r2SCAN+rVV10 predicts that one N2 molecule in H-free a-SiO_xC_y with 9 at.% C (cell composition Si42C10O64) (saddle point at the diffusion bottleneck in one simulation cell, ring of 6 Si + 1 C + 5 O, center 1.73 Å from the nearest unperturbed host atom, closest contact d(N–O) = 2.29 Å) (remark: the glass is a bond-switching model; for the intact gas, which may also react with the glass) has a net Bader charge on the molecule of -0.06 e, a guest molecule bond length of 1.113 angstrom, a largest single-atom displacement of the glass network of 0.69 angstrom and an E_strain (glass) of 1.05 eV.